When YIn2Ga2N5 (Immm) is calculated with SevenNet-0 (machine-learned potential), the lowest zone-center optical phonon frequency (negative if imaginary) is -247.1 cm^-1.